Relaxed structures from a DFT study of these cases:
- a 2-atom Sb cluster on bare β-Si3N4(0001)
- a single Sb adatom on bare β-Si3N4(0001)
- a 3-atom Sb cluster on bare β-Si3N4(0001)
- a 4-atom Sb cluster on bare β-Si3N4(0001)
- a 5-atom Sb cluster on bare β-Si3N4(0001)
- a 6-atom Sb cluster on bare β-Si3N4(0001)

They can include metastable forms and reference structures, such as a clean host or a free molecule. Learned potentials proposed many of the starting structures, and made any amorphous part.

A slab (H18N60Sb3Si45, net moment 1 μB), relaxed in rev-vdW-DF2 with the first 60 atoms held:
126
Lattice="13.1581 0 0 -6.5791 11.3953 0 0 0 25.8" pbc="T T F"
H 10.907 0.976 2
H 6.859 1.36 2
H 1.971 1.461 2
H 4.328 4.775 2
H 0.28 5.159 2
H 8.55 5.26 2
H -2.251 8.573 2
H 6.859 8.957 2
H 1.971 9.058 2
H 4.547 1.866 2.36
H -0.658 2.726 2.36
H 9.269 3.005 2.36
H -2.032 5.664 2.36
H 5.922 6.525 2.36
H 2.69 6.803 2.36
H 4.547 9.463 2.36
H -0.657 10.323 2.36
H -3.889 10.601 2.36
N 8.772 0 3.197
Si 10.487 0.212 3.197
Si 7.731 1.379 3.197
Si 1.52 2.207 3.197
N -0.204 2.392 3.197
N 4.609 2.426 3.197
N 8.752 2.779 3.197
N 2.193 3.798 3.197
Si 3.908 4.011 3.197
Si 1.152 5.177 3.197
Si 8.099 6.006 3.197
N -1.97 6.225 3.197
N 6.376 6.19 3.197
N 2.173 6.577 3.197
N -4.386 7.597 3.197
Si -2.672 7.809 3.197
Si 7.731 8.975 3.197
Si 1.52 9.804 3.197
N -0.204 9.989 3.197
N 4.609 10.023 3.197
N -4.406 10.375 3.197
N 4.386 0 4.649
N 10.985 1.02 4.649
N 1.97 1.372 4.649
N 6.782 1.406 4.649
Si 5.059 1.591 4.649
Si -1.152 2.42 4.649
Si 9.251 3.586 4.649
N -2.193 3.798 4.649
N 4.406 4.818 4.649
N 0.203 5.205 4.649
N 8.549 5.171 4.649
Si -1.52 5.39 4.649
Si 5.427 6.218 4.649
Si 2.672 7.384 4.649
N 4.386 7.597 4.649
N -2.173 8.617 4.649
N 1.97 8.969 4.649
N 6.782 9.003 4.649
Si 5.059 9.188 4.649
Si -1.152 10.017 4.649
Si -3.908 11.183 4.649
Si 10.506 0.179 6.082
Si 7.731 1.353 6.076
Si 1.496 2.204 6.096
N -0.242 2.363 6.133
N 4.647 2.413 6.127
N 8.729 2.777 6.087
N 2.178 3.799 6.149
Si 3.917 3.999 6.093
Si 1.157 5.219 6.124
Si 8.069 6.028 6.091
N -1.96 6.196 6.13
N 6.354 6.158 6.112
N 2.171 6.614 6.115
N -4.378 7.617 6.121
Si -2.658 7.791 6.112
Si 7.748 9.011 6.084
Si 1.513 9.775 6.123
N -0.218 9.971 6.13
N 4.665 10.02 6.124
N -4.398 10.423 6.132
N 2.2 11.382 6.134
Si 9.2 3.631 7.505
N 4.326 4.848 7.547
N 8.612 5.239 7.524
N 10.89 1.026 7.571
N 6.826 1.337 7.584
N 2.008 1.437 7.587
N 0.209 5.203 7.604
Si -1.506 5.346 7.592
Si 2.728 7.382 7.638
N 4.437 7.593 7.576
N -2.161 8.541 7.603
N 6.826 8.944 7.555
N 2.036 9.009 7.573
Si 5.099 9.167 7.646
Si -1.153 9.985 7.622
N -2.172 11.385 7.649
Si 5.064 1.608 7.671
Si -1.155 2.367 7.66
N 10.932 3.767 7.66
Si 5.462 6.198 7.674
Si -3.91 11.202 7.675
Si 7.993 1.41 8.806
Si 1.345 2.405 8.844
Si 3.837 3.843 8.833
Si -5.198 9.009 8.819
Si 3.894 11.353 8.837
N 8.737 2.874 9.011
Si 7.996 5.969 9.037
N 2.274 6.627 9.049
N -0.259 2.389 9.087
N 4.607 2.432 9.069
Si 1.214 5.386 9.063
N -2.076 6.067 9.141
N 6.366 6.089 9.071
Si -2.667 7.8 9.104
Si 1.547 9.664 9.116
N -0.172 9.888 9.06
N 4.659 9.962 9.083
N -4.352 10.368 9.076
N 8.804 0.006 9.319
N 2.164 3.848 9.321
N 8.764 7.574 9.286
Sb 9.78 4.426 10.267
Sb -0.617 6.131 10.806
Sb -1.094 9.047 10.772

A slab (H18N60Sb3Si45, net moment 1 μB), relaxed in PBEsol with the first 60 atoms held:
126
Lattice="13.1581 0 0 -6.5791 11.3953 0 0 0 25.8" pbc="T T F"
H 10.907 0.976 2
H 6.859 1.36 2
H 1.971 1.461 2
H 4.328 4.775 2
H 0.28 5.159 2
H 8.55 5.26 2
H -2.251 8.573 2
H 6.859 8.957 2
H 1.971 9.058 2
H 4.547 1.866 2.36
H -0.658 2.726 2.36
H 9.269 3.005 2.36
H -2.032 5.664 2.36
H 5.922 6.525 2.36
H 2.69 6.803 2.36
H 4.547 9.463 2.36
H -0.657 10.323 2.36
H -3.889 10.601 2.36
N 8.772 0 3.197
Si 10.487 0.212 3.197
Si 7.731 1.379 3.197
Si 1.52 2.207 3.197
N -0.204 2.392 3.197
N 4.609 2.426 3.197
N 8.752 2.779 3.197
N 2.193 3.798 3.197
Si 3.908 4.011 3.197
Si 1.152 5.177 3.197
Si 8.099 6.006 3.197
N -1.97 6.225 3.197
N 6.376 6.19 3.197
N 2.173 6.577 3.197
N -4.386 7.597 3.197
Si -2.672 7.809 3.197
Si 7.731 8.975 3.197
Si 1.52 9.804 3.197
N -0.204 9.989 3.197
N 4.609 10.023 3.197
N -4.406 10.375 3.197
N 4.386 0 4.649
N 10.985 1.02 4.649
N 1.97 1.372 4.649
N 6.782 1.406 4.649
Si 5.059 1.591 4.649
Si -1.152 2.42 4.649
Si 9.251 3.586 4.649
N -2.193 3.798 4.649
N 4.406 4.818 4.649
N 0.203 5.205 4.649
N 8.549 5.171 4.649
Si -1.52 5.39 4.649
Si 5.427 6.218 4.649
Si 2.672 7.384 4.649
N 4.386 7.597 4.649
N -2.173 8.617 4.649
N 1.97 8.969 4.649
N 6.782 9.003 4.649
Si 5.059 9.188 4.649
Si -1.152 10.017 4.649
Si -3.908 11.183 4.649
Si 10.49 0.192 6.076
Si 7.725 1.393 6.117
Si 1.495 2.202 6.082
N -0.229 2.353 6.118
N 4.644 2.419 6.119
N 8.745 2.8 6.109
N 2.191 3.797 6.136
Si 3.921 3.992 6.077
Si 1.166 5.204 6.079
Si 8.069 5.999 6.103
N -1.92 6.219 6.12
N 6.346 6.156 6.116
N 2.157 6.619 6.119
N -4.381 7.593 6.136
Si -2.655 7.789 6.083
Si 7.743 8.993 6.08
Si 1.485 9.8 6.08
N -0.24 9.957 6.125
N 4.652 10.022 6.115
N -4.424 10.417 6.118
N 2.183 11.389 6.131
N 10.882 1.054 7.545
N 4.318 4.848 7.546
N 6.804 8.908 7.545
N 4.375 -0.001 7.609
N 2.022 1.435 7.563
N 6.805 1.371 7.591
Si 5.07 1.581 7.633
Si -1.16 2.399 7.639
Si 9.288 3.605 7.563
N -2.168 3.803 7.588
N 0.237 5.131 7.557
N 8.595 5.21 7.567
Si -1.495 5.392 7.643
Si 5.419 6.231 7.641
Si 2.67 7.406 7.643
N 4.378 7.608 7.587
N -2.252 8.623 7.567
N 2.01 9.026 7.552
Si 5.075 9.189 7.642
Si -1.17 10.008 7.654
Si -3.922 11.187 7.651
Si 1.324 2.366 8.803
Si 3.844 3.799 8.788
Si 1.374 5.278 8.809
Si -2.734 7.555 8.806
Si -5.204 9.017 8.794
Si 1.343 9.97 8.798
Si 3.841 11.367 8.778
N 8.779 2.783 8.983
Si 7.932 6.032 8.952
Si 7.711 1.432 9.08
N -0.262 2.383 9.072
N 4.605 2.399 9.059
N -1.941 6.176 9.072
N 6.317 6.188 9.05
N 2.202 6.629 9.073
N -0.246 10.009 9.07
N 4.654 10.005 9.055
N -4.403 10.391 9.059
N 2.179 3.807 9.3
N 8.763 7.567 9.302
N 2.195 11.393 9.269
Sb 8.392 3.96 10.642
Sb 6.384 2.043 11.217
Sb 9.02 2.012 12.528

A slab (H18N60Sb3Si45, net moment 1 μB), relaxed in rev-vdW-DF2 with the first 60 atoms held:
126
Lattice="13.1581 0 0 -6.5791 11.3953 0 0 0 25.8" pbc="T T F"
H 10.907 0.976 2
H 6.859 1.36 2
H 1.971 1.461 2
H 4.328 4.775 2
H 0.28 5.159 2
H 8.55 5.26 2
H -2.251 8.573 2
H 6.859 8.957 2
H 1.971 9.058 2
H 4.547 1.866 2.36
H -0.658 2.726 2.36
H 9.269 3.005 2.36
H -2.032 5.664 2.36
H 5.922 6.525 2.36
H 2.69 6.803 2.36
H 4.547 9.463 2.36
H -0.657 10.323 2.36
H -3.889 10.601 2.36
N 8.772 0 3.197
Si 10.487 0.212 3.197
Si 7.731 1.379 3.197
Si 1.52 2.207 3.197
N -0.204 2.392 3.197
N 4.609 2.426 3.197
N 8.752 2.779 3.197
N 2.193 3.798 3.197
Si 3.908 4.011 3.197
Si 1.152 5.177 3.197
Si 8.099 6.006 3.197
N -1.97 6.225 3.197
N 6.376 6.19 3.197
N 2.173 6.577 3.197
N -4.386 7.597 3.197
Si -2.672 7.809 3.197
Si 7.731 8.975 3.197
Si 1.52 9.804 3.197
N -0.204 9.989 3.197
N 4.609 10.023 3.197
N -4.406 10.375 3.197
N 4.386 0 4.649
N 10.985 1.02 4.649
N 1.97 1.372 4.649
N 6.782 1.406 4.649
Si 5.059 1.591 4.649
Si -1.152 2.42 4.649
Si 9.251 3.586 4.649
N -2.193 3.798 4.649
N 4.406 4.818 4.649
N 0.203 5.205 4.649
N 8.549 5.171 4.649
Si -1.52 5.39 4.649
Si 5.427 6.218 4.649
Si 2.672 7.384 4.649
N 4.386 7.597 4.649
N -2.173 8.617 4.649
N 1.97 8.969 4.649
N 6.782 9.003 4.649
Si 5.059 9.188 4.649
Si -1.152 10.017 4.649
Si -3.908 11.183 4.649
Si 10.492 0.191 6.083
Si 7.726 1.395 6.122
Si 1.493 2.202 6.087
N -0.231 2.353 6.125
N 4.645 2.418 6.124
N 8.746 2.803 6.115
N 2.191 3.797 6.135
Si 3.922 3.991 6.083
Si 1.166 5.205 6.085
Si 8.068 5.998 6.108
N -1.92 6.217 6.126
N 6.344 6.156 6.123
N 2.159 6.62 6.125
N -4.381 7.593 6.134
Si -2.654 7.788 6.089
Si 7.743 8.995 6.086
Si 1.485 9.799 6.086
N -0.242 9.957 6.13
N 4.655 10.02 6.122
N -4.424 10.419 6.125
N 2.183 11.39 6.132
N 4.376 0 7.617
N 10.886 1.045 7.559
N 2.014 1.438 7.576
N 6.809 1.375 7.603
Si 5.075 1.583 7.643
Si 9.284 3.608 7.577
N -2.17 3.804 7.598
N 4.317 4.842 7.558
N 0.241 5.137 7.569
N 8.589 5.212 7.579
N 4.38 7.608 7.596
N -2.251 8.618 7.579
N 6.812 8.912 7.559
N 2.006 9.027 7.564
Si -1.163 2.396 7.651
Si -1.49 5.392 7.653
Si 5.416 6.225 7.652
Si 2.669 7.41 7.653
Si 5.082 9.188 7.653
Si -1.172 10.004 7.665
Si -3.923 11.194 7.662
Si 1.325 2.353 8.838
Si 3.853 3.81 8.823
Si 1.359 5.284 8.844
Si -2.723 7.565 8.84
Si 7.943 9.027 8.829
Si 1.346 9.953 8.832
Si 3.856 11.373 8.813
N 8.781 2.786 9.002
Si 7.931 6.029 8.975
Si 7.712 1.434 9.098
N -0.266 2.387 9.089
N 4.6 2.397 9.073
N -1.94 6.173 9.088
N 6.313 6.184 9.067
N 2.207 6.63 9.088
N -0.248 10.006 9.086
N 4.66 10 9.072
N -4.399 10.398 9.076
N 2.177 3.809 9.315
N 8.763 7.571 9.316
N 2.198 11.388 9.279
Sb 8.449 3.964 10.695
Sb 6.421 2.024 11.277
Sb 9.131 1.935 12.525

A slab (H18N60Sb4Si45), relaxed in r2SCAN+rVV10 with the first 60 atoms held:
127
Lattice="13.1581 0 0 -6.5791 11.3953 0 0 0 25.8" pbc="T T F"
H 10.907 0.976 2
H 6.859 1.36 2
H 1.971 1.461 2
H 4.328 4.775 2
H 0.28 5.159 2
H 8.55 5.26 2
H -2.251 8.573 2
H 6.859 8.957 2
H 1.971 9.058 2
H 4.547 1.866 2.36
H -0.658 2.726 2.36
H 9.269 3.005 2.36
H -2.032 5.664 2.36
H 5.922 6.525 2.36
H 2.69 6.803 2.36
H 4.547 9.463 2.36
H -0.657 10.323 2.36
H -3.889 10.601 2.36
N 8.772 0 3.197
Si 10.487 0.212 3.197
Si 7.731 1.379 3.197
Si 1.52 2.207 3.197
N -0.204 2.392 3.197
N 4.609 2.426 3.197
N 8.752 2.779 3.197
N 2.193 3.798 3.197
Si 3.908 4.011 3.197
Si 1.152 5.177 3.197
Si 8.099 6.006 3.197
N -1.97 6.225 3.197
N 6.376 6.19 3.197
N 2.173 6.577 3.197
N -4.386 7.597 3.197
Si -2.672 7.809 3.197
Si 7.731 8.975 3.197
Si 1.52 9.804 3.197
N -0.204 9.989 3.197
N 4.609 10.023 3.197
N -4.406 10.375 3.197
N 4.386 0 4.649
N 10.985 1.02 4.649
N 1.97 1.372 4.649
N 6.782 1.406 4.649
Si 5.059 1.591 4.649
Si -1.152 2.42 4.649
Si 9.251 3.586 4.649
N -2.193 3.798 4.649
N 4.406 4.818 4.649
N 0.203 5.205 4.649
N 8.549 5.171 4.649
Si -1.52 5.39 4.649
Si 5.427 6.218 4.649
Si 2.672 7.384 4.649
N 4.386 7.597 4.649
N -2.173 8.617 4.649
N 1.97 8.969 4.649
N 6.782 9.003 4.649
Si 5.059 9.188 4.649
Si -1.152 10.017 4.649
Si -3.908 11.183 4.649
N 8.788 0 6.118
Si 10.512 0.18 6.075
Si 7.751 1.392 6.065
Si 1.49 2.212 6.065
N -0.234 2.362 6.114
N 4.657 2.432 6.109
N 8.736 2.814 6.106
N 2.185 3.799 6.118
Si 3.913 3.995 6.072
Si 1.149 5.197 6.112
Si 8.072 6.012 6.077
N -1.949 6.213 6.101
N 6.347 6.168 6.113
N 2.158 6.605 6.123
N -4.385 7.605 6.127
Si -2.657 7.794 6.096
Si 7.743 9.001 6.076
Si 1.506 9.806 6.093
N -0.213 9.992 6.097
N 4.65 10.003 6.12
N -4.417 10.413 6.11
N 6.818 1.304 7.532
N 2.023 1.431 7.524
N 4.313 4.851 7.544
N 8.603 5.233 7.54
N -2.176 8.623 7.534
N 4.379 0.023 7.57
N 10.919 1.017 7.551
Si 5.093 1.596 7.626
Si -1.163 2.39 7.636
Si 9.223 3.601 7.622
N 10.953 3.773 7.615
N 0.204 5.153 7.57
Si -1.526 5.349 7.562
Si 5.424 6.206 7.644
Si 2.654 7.409 7.608
N 4.37 7.586 7.633
N 6.813 8.938 7.551
N 1.987 9.018 7.55
Si 5.079 9.17 7.648
Si -1.171 10.051 7.56
Si -3.909 11.21 7.621
Si 7.969 1.427 8.769
Si 1.373 2.36 8.771
Si 3.866 3.764 8.762
Si 7.966 6.183 8.808
Si -5.19 9.061 8.793
Si 3.865 11.365 8.798
N -2.066 6.2 8.936
N -0.212 2.363 9.03
N 4.677 2.409 9.032
N 8.744 2.808 9.024
N 6.373 6.196 9.028
N 2.01 6.649 9.041
Si -2.566 7.819 9.014
Si 1.47 9.776 9.024
N -0.214 10.055 8.979
N -4.378 10.426 9.031
Si 1.087 5.207 9.077
N 4.636 9.985 9.051
N 2.215 3.794 9.2
N -4.351 7.636 9.248
N 2.205 11.391 9.259
Sb -2.563 5.195 10.697
Sb -1.019 9.092 10.689
Sb 1.706 7.863 10.75
Sb -0.061 4.662 11.349

A slab (H18N60Sb4Si45), relaxed in r2SCAN+rVV10 with the first 60 atoms held:
127
Lattice="13.1581 0 0 -6.5791 11.3953 0 0 0 25.8" pbc="T T F"
H 10.907 0.976 2
H 6.859 1.36 2
H 1.971 1.461 2
H 4.328 4.775 2
H 0.28 5.159 2
H 8.55 5.26 2
H -2.251 8.573 2
H 6.859 8.957 2
H 1.971 9.058 2
H 4.547 1.866 2.36
H -0.658 2.726 2.36
H 9.269 3.005 2.36
H -2.032 5.664 2.36
H 5.922 6.525 2.36
H 2.69 6.803 2.36
H 4.547 9.463 2.36
H -0.657 10.323 2.36
H -3.889 10.601 2.36
N 8.772 0 3.197
Si 10.487 0.212 3.197
Si 7.731 1.379 3.197
Si 1.52 2.207 3.197
N -0.204 2.392 3.197
N 4.609 2.426 3.197
N 8.752 2.779 3.197
N 2.193 3.798 3.197
Si 3.908 4.011 3.197
Si 1.152 5.177 3.197
Si 8.099 6.006 3.197
N -1.97 6.225 3.197
N 6.376 6.19 3.197
N 2.173 6.577 3.197
N -4.386 7.597 3.197
Si -2.672 7.809 3.197
Si 7.731 8.975 3.197
Si 1.52 9.804 3.197
N -0.204 9.989 3.197
N 4.609 10.023 3.197
N -4.406 10.375 3.197
N 4.386 0 4.649
N 10.985 1.02 4.649
N 1.97 1.372 4.649
N 6.782 1.406 4.649
Si 5.059 1.591 4.649
Si -1.152 2.42 4.649
Si 9.251 3.586 4.649
N -2.193 3.798 4.649
N 4.406 4.818 4.649
N 0.203 5.205 4.649
N 8.549 5.171 4.649
Si -1.52 5.39 4.649
Si 5.427 6.218 4.649
Si 2.672 7.384 4.649
N 4.386 7.597 4.649
N -2.173 8.617 4.649
N 1.97 8.969 4.649
N 6.782 9.003 4.649
Si 5.059 9.188 4.649
Si -1.152 10.017 4.649
Si -3.908 11.183 4.649
Si 10.495 0.188 6.072
Si 7.739 1.392 6.096
Si 1.494 2.212 6.072
N -0.233 2.356 6.114
N 4.626 2.419 6.105
N 8.75 2.797 6.105
N 2.187 3.806 6.117
Si 3.914 3.997 6.096
Si 1.165 5.207 6.074
Si 8.083 6.007 6.096
N -1.925 6.212 6.116
N 6.361 6.18 6.105
N 2.162 6.622 6.116
N -4.376 7.599 6.117
Si -2.653 7.783 6.074
Si 7.747 8.995 6.072
Si 1.487 9.801 6.074
N -0.237 9.957 6.116
N 4.655 10.016 6.114
N -4.423 10.419 6.114
N 2.19 11.386 6.117
N 10.882 1.046 7.544
N 2.044 1.449 7.544
N 6.81 1.376 7.541
N 4.365 4.81 7.541
N 0.237 5.13 7.548
N 8.561 5.21 7.541
N -2.255 8.625 7.548
N 6.812 8.901 7.544
N 2.017 9.036 7.548
N 4.386 0.005 7.616
Si 5.079 1.583 7.571
Si -1.166 2.399 7.637
Si 9.248 3.607 7.57
N 10.961 3.796 7.615
Si -1.494 5.381 7.638
Si 5.41 6.206 7.57
Si 2.666 7.412 7.638
N 4.39 7.595 7.615
Si 5.084 9.186 7.637
Si -1.173 9.998 7.638
Si -3.918 11.206 7.637
Si 1.355 2.397 8.771
Si 1.39 5.242 8.791
Si -2.734 7.571 8.791
Si -5.182 9.023 8.771
Si 1.344 9.978 8.791
Si 3.826 11.371 8.771
N -0.228 2.38 9.029
N 4.694 2.454 9.018
N 8.686 2.838 9.018
N 6.357 6.104 9.018
N -1.935 6.202 9.037
N 2.176 6.619 9.037
N -0.241 9.971 9.037
N 4.633 10.008 9.029
N -4.405 10.403 9.029
Si 7.673 1.46 9.059
Si 4.007 4.02 9.059
Si 8.057 5.915 9.059
N 8.757 0.02 9.256
N 2.218 3.801 9.256
N 8.762 7.574 9.256
Sb 5.626 1.507 10.667
Sb 9.04 4.119 10.667
Sb 5.071 5.77 10.667
Sb 6.579 3.799 12.095

A slab (H18N60Sb4Si45), relaxed in r2SCAN+rVV10 with the first 60 atoms held:
127
Lattice="13.1581 0 0 -6.5791 11.3953 0 0 0 25.8" pbc="T T F"
H 10.907 0.976 2
H 6.859 1.36 2
H 1.971 1.461 2
H 4.328 4.775 2
H 0.28 5.159 2
H 8.55 5.26 2
H -2.251 8.573 2
H 6.859 8.957 2
H 1.971 9.058 2
H 4.547 1.866 2.36
H -0.658 2.726 2.36
H 9.269 3.005 2.36
H -2.032 5.664 2.36
H 5.922 6.525 2.36
H 2.69 6.803 2.36
H 4.547 9.463 2.36
H -0.657 10.323 2.36
H -3.889 10.601 2.36
N 8.772 0 3.197
Si 10.487 0.212 3.197
Si 7.731 1.379 3.197
Si 1.52 2.207 3.197
N -0.204 2.392 3.197
N 4.609 2.426 3.197
N 8.752 2.779 3.197
N 2.193 3.798 3.197
Si 3.908 4.011 3.197
Si 1.152 5.177 3.197
Si 8.099 6.006 3.197
N -1.97 6.225 3.197
N 6.376 6.19 3.197
N 2.173 6.577 3.197
N -4.386 7.597 3.197
Si -2.672 7.809 3.197
Si 7.731 8.975 3.197
Si 1.52 9.804 3.197
N -0.204 9.989 3.197
N 4.609 10.023 3.197
N -4.406 10.375 3.197
N 4.386 0 4.649
N 10.985 1.02 4.649
N 1.97 1.372 4.649
N 6.782 1.406 4.649
Si 5.059 1.591 4.649
Si -1.152 2.42 4.649
Si 9.251 3.586 4.649
N -2.193 3.798 4.649
N 4.406 4.818 4.649
N 0.203 5.205 4.649
N 8.549 5.171 4.649
Si -1.52 5.39 4.649
Si 5.427 6.218 4.649
Si 2.672 7.384 4.649
N 4.386 7.597 4.649
N -2.173 8.617 4.649
N 1.97 8.969 4.649
N 6.782 9.003 4.649
Si 5.059 9.188 4.649
Si -1.152 10.017 4.649
Si -3.908 11.183 4.649
N 8.79 0.004 6.124
Si 10.521 0.186 6.081
Si 7.764 1.401 6.065
Si 1.478 2.192 6.108
N -0.233 2.366 6.107
N 4.658 2.432 6.116
N 8.73 2.821 6.108
N 2.202 3.787 6.127
Si 3.912 3.996 6.066
Si 1.161 5.172 6.058
Si 8.079 6.01 6.074
N -1.935 6.223 6.099
N 6.342 6.152 6.115
N 2.168 6.587 6.115
N 8.764 7.598 6.113
Si -2.664 7.79 6.102
Si 7.732 8.988 6.113
Si 1.511 9.815 6.086
N -0.211 9.996 6.091
N 4.641 9.997 6.119
N -4.411 10.403 6.113
N 10.93 1.038 7.544
N 6.818 1.32 7.537
N 0.209 5.099 7.493
N 8.618 5.24 7.532
N -2.224 8.646 7.536
N 1.998 9.009 7.533
Si -1.175 10.008 7.542
N 4.386 0.017 7.62
N 2.011 1.427 7.563
Si 5.115 1.568 7.562
Si -1.161 2.445 7.637
Si 9.241 3.616 7.631
N 10.946 3.803 7.567
N 4.325 4.817 7.566
Si -1.545 5.392 7.623
Si 2.66 7.416 7.581
N 4.369 7.567 7.648
N 6.816 8.961 7.577
Si 5.09 9.171 7.649
Si -3.919 11.213 7.578
Si 5.449 6.205 7.654
Si 10.452 0.002 8.793
Si 7.962 1.437 8.802
Si 3.798 3.794 8.781
Si 1.252 5.135 8.787
Si 8 6.215 8.78
N -0.18 9.996 8.924
Si 1.351 2.109 9.049
N 4.67 2.418 9.02
N -0.24 2.454 9.018
N 8.745 2.815 9.025
N -1.845 6.231 9.014
N 6.403 6.166 9.025
N 1.99 6.618 9.025
Si -2.541 7.718 9.006
Si 1.505 9.773 9.007
N 4.585 9.982 9.036
N -4.437 10.424 9.015
Si 7.732 9.007 9.087
N -4.308 7.614 9.238
N 2.182 3.786 9.3
N 2.204 11.392 9.255
Sb -1.074 9.228 10.646
Sb 2.067 0.244 10.722
Sb 1.682 7.867 10.749
Sb 4.77 1.161 10.79

A slab (H18N60Sb4Si45), relaxed in r2SCAN+rVV10 with the first 60 atoms held:
127
Lattice="13.1581 0 0 -6.5791 11.3953 0 0 0 25.8" pbc="T T F"
H 10.907 0.976 2
H 6.859 1.36 2
H 1.971 1.461 2
H 4.328 4.775 2
H 0.28 5.159 2
H 8.55 5.26 2
H -2.251 8.573 2
H 6.859 8.957 2
H 1.971 9.058 2
H 4.547 1.866 2.36
H -0.658 2.726 2.36
H 9.269 3.005 2.36
H -2.032 5.664 2.36
H 5.922 6.525 2.36
H 2.69 6.803 2.36
H 4.547 9.463 2.36
H -0.657 10.323 2.36
H -3.889 10.601 2.36
N 8.772 0 3.197
Si 10.487 0.212 3.197
Si 7.731 1.379 3.197
Si 1.52 2.207 3.197
N -0.204 2.392 3.197
N 4.609 2.426 3.197
N 8.752 2.779 3.197
N 2.193 3.798 3.197
Si 3.908 4.011 3.197
Si 1.152 5.177 3.197
Si 8.099 6.006 3.197
N -1.97 6.225 3.197
N 6.376 6.19 3.197
N 2.173 6.577 3.197
N -4.386 7.597 3.197
Si -2.672 7.809 3.197
Si 7.731 8.975 3.197
Si 1.52 9.804 3.197
N -0.204 9.989 3.197
N 4.609 10.023 3.197
N -4.406 10.375 3.197
N 4.386 0 4.649
N 10.985 1.02 4.649
N 1.97 1.372 4.649
N 6.782 1.406 4.649
Si 5.059 1.591 4.649
Si -1.152 2.42 4.649
Si 9.251 3.586 4.649
N -2.193 3.798 4.649
N 4.406 4.818 4.649
N 0.203 5.205 4.649
N 8.549 5.171 4.649
Si -1.52 5.39 4.649
Si 5.427 6.218 4.649
Si 2.672 7.384 4.649
N 4.386 7.597 4.649
N -2.173 8.617 4.649
N 1.97 8.969 4.649
N 6.782 9.003 4.649
Si 5.059 9.188 4.649
Si -1.152 10.017 4.649
Si -3.908 11.183 4.649
Si 10.489 0.186 6.07
Si 7.736 1.393 6.104
Si 1.496 2.222 6.065
N -0.234 2.364 6.113
N 4.623 2.425 6.087
N 8.746 2.799 6.114
N 2.201 3.815 6.12
Si 3.93 4.012 6.13
Si 1.172 5.21 6.07
Si 8.072 6.018 6.071
N -1.927 6.212 6.112
N 6.346 6.163 6.13
N 2.173 6.625 6.124
N -4.385 7.607 6.107
Si -2.658 7.778 6.065
Si 7.741 9 6.072
Si 1.495 9.795 6.077
N -0.223 9.959 6.103
N 4.654 10.014 6.117
N -4.429 10.415 6.105
N 2.184 11.384 6.12
N 10.848 1.062 7.532
N 2.014 1.433 7.522
N 6.794 1.389 7.55
Si 5.059 1.537 7.513
N 0.231 5.123 7.53
N 8.644 5.234 7.473
N -2.223 8.625 7.52
N -2.201 11.365 7.542
Si -1.18 2.392 7.634
Si 9.248 3.614 7.58
N 10.96 3.794 7.635
N 4.394 4.777 7.646
Si -1.49 5.38 7.632
N 6.822 8.927 7.559
N 2.012 9.037 7.566
Si -1.162 9.998 7.608
Si -3.923 11.208 7.616
Si 5.43 6.197 7.652
Si 2.676 7.407 7.662
N 4.403 7.59 7.65
Si 5.084 9.191 7.651
Si 10.381 0.003 8.772
Si 1.302 2.346 8.757
Si 1.374 5.227 8.778
Si -2.64 7.608 8.794
Si -5.144 9.056 8.761
Si 1.339 10.018 8.788
N 4.548 2.309 8.931
Si 8.21 5.993 8.941
N -0.274 2.308 9.041
N -1.875 6.221 9.039
N 6.509 6.155 8.996
N 2.19 6.582 9.043
N -0.252 10.005 9.025
N 4.604 10.032 9.024
N -4.388 10.443 9.035
Si 7.62 1.521 9.093
N 8.594 2.93 9.051
Si 3.937 3.887 9.1
N 2.146 3.758 9.202
N -4.303 7.632 9.225
N 8.731 0.073 9.262
Sb 5.442 1.461 10.635
Sb 8.899 4.281 10.692
Sb 6.436 5.946 11.119
Sb 4.5 4.051 11.607
